DFT results

| compound | symmetry | method | result |
|---|---|---|---|
| Y<sub>2</sub>Au<sub>6</sub>In | P-3m1, #164 | r2SCAN | ⟨V<sub>Bader</sub>⟩(Y) 15.7 Å3; ⟨V<sub>Bader</sub>⟩(Au) 23.7 Å3; ⟨V<sub>Bader</sub>⟩(In) 17.0 Å3 |
| CaRhAs | P2<sub>1</sub>3, #198 | r2SCAN | ⟨V<sub>Bader</sub>⟩(Ca) 14.7 Å3; ⟨V<sub>Bader</sub>⟩(Rh) 25.6 Å3; ⟨V<sub>Bader</sub>⟩(As) 24.1 Å3 |
| Sc<sub>4</sub>MgAl<sub>3</sub> | P4/mmm, #123 | r2SCAN | ⟨V<sub>Bader</sub>⟩(Sc) 13.5 Å3; ⟨V<sub>Bader</sub>⟩(Mg) 8.7 Å3; ⟨V<sub>Bader</sub>⟩(Al) 32.3 Å3 |
| tachyhydrite (CaMg<sub>2</sub>Cl<sub>6</sub>·12H<sub>2</sub>O) | - | r2SCAN+rVV10 | ⟨V<sub>Bader</sub>⟩(Ca) 13.2 Å3; ⟨V<sub>Bader</sub>⟩(Mg) 4.5 Å3; ⟨V<sub>Bader</sub>⟩(O) 18.0 Å3; ⟨V<sub>Bader</sub>⟩(H) 2.2 Å3; ⟨V<sub>Bader</sub>⟩(Cl) 33.1 Å3 |
| V<sub>2</sub>(HPO<sub>4</sub>)<sub>3</sub>(PO<sub>4</sub>) | P1, #1 | r2SCAN+U | ⟨V<sub>Bader</sub>⟩(V) 6.5 Å3; ⟨V<sub>Bader</sub>⟩(H) 1.2 Å3; ⟨V<sub>Bader</sub>⟩(P) 2.8 Å3; ⟨V<sub>Bader</sub>⟩(O) 14.8 Å3 |
| SrCuAs | I41md | r2SCAN | ⟨V<sub>Bader</sub>⟩(Sr) 18.9 Å3; ⟨V<sub>Bader</sub>⟩(Cu) 18.7 Å3; ⟨V<sub>Bader</sub>⟩(As) 29.4 Å3 |
| C<sub>38</sub>H<sub>12</sub>F<sub>10</sub>N<sub>4</sub> | P-1, #2 | r2SCAN+rVV10 | ⟨V<sub>Bader</sub>⟩(C) 9.2 Å3; ⟨V<sub>Bader</sub>⟩(H) 6.4 Å3; ⟨V<sub>Bader</sub>⟩(N) 12.8 Å3; ⟨V<sub>Bader</sub>⟩(F) 16.1 Å3 |
| MnGeS3 | P21/c | r2SCAN+rVV10 | ⟨V<sub>Bader</sub>⟩(Mn) 13.3 Å3; ⟨V<sub>Bader</sub>⟩(Ge) 12.7 Å3; ⟨V<sub>Bader</sub>⟩(S) 30.0 Å3 |
| RbPbPO<sub>4</sub> | P2<sub>1</sub>/m, #11 | r2SCAN | ⟨V<sub>Bader</sub>⟩(Rb) 26.5 Å3; ⟨V<sub>Bader</sub>⟩(Pb) 24.9 Å3; ⟨V<sub>Bader</sub>⟩(P) 2.9 Å3; ⟨V<sub>Bader</sub>⟩(O) 17.2 Å3 |
| La<sub>2</sub>ZnGa | Fm-3m, #225 | r2SCAN | ⟨V<sub>Bader</sub>⟩(La) 25.3 Å3; ⟨V<sub>Bader</sub>⟩(Zn) 25.9 Å3; ⟨V<sub>Bader</sub>⟩(Ga) 30.4 Å3 |
| Ag<sub>2</sub>Se<sub>2</sub>O<sub>7</sub> | C2/m, #12 | r2SCAN | ⟨V<sub>Bader</sub>⟩(Ag) 19.6 Å3; ⟨V<sub>Bader</sub>⟩(Se) 8.7 Å3; ⟨V<sub>Bader</sub>⟩(O) 15.7 Å3 |
| Ba2SrIn | P4/mmm | r2SCAN | ⟨V<sub>Bader</sub>⟩(Ba) 38.8 Å3; ⟨V<sub>Bader</sub>⟩(Sr) 67.5 Å3; ⟨V<sub>Bader</sub>⟩(In) 56.2 Å3 |